Calculated properties

[PBE] monoclinic Hg6STe5 in Cm, #8: mean Hg-site bond distance (CN = 4) = 2.841 angstrom
[PBEsol] Mg3CdHg4O8 in Pm: mean Hg-site bond distance (CN = 4) = 2.247 angstrom
[PBE] Hg4SSeTe2 in Pm: mean Hg-site bond distance (CN = 4) = 2.776 angstrom
[PBE] monoclinic MgHg5S6 in Cm, #8: mean Hg-site bond distance (CN = 4) = 2.590 angstrom
[PBEsol] monoclinic Hg2Zn2Se3Te in Pm, #6: mean Hg-site bond distance (CN = 4) = 2.663 angstrom
[PBE+D3(BJ)] hexagonal HgGaS2 in P-6m2, #187 (remark: doubtful): mean Hg-site bond distance (CN = 4) = 2.573 angstrom
[PBEsol] monoclinic Mg2Cd3Hg3O8 in Pm, #6: mean Hg-site bond distance (CN = 4) = 2.249 angstrom
[PBEsol] monoclinic PbHg3Se2Te2 in Cm, #8: mean Hg-site bond distance (CN = 4) = 2.759 angstrom
[PBEsol] monoclinic Cd2Hg2S3Se in Cm, #8: mean Hg-site bond distance (CN = 4) = 2.580 angstrom